First-principles data

Compound  Symmetry  Case  Method  Isotropic elastic dipole in charge state +1 with the Fermi level at the VBM (positive for lattice expansion) [eV]
zinc-blende GaAs  F-43m  interstitial Rh, in its lowest form at each charge  DD-r²SCAN  4.9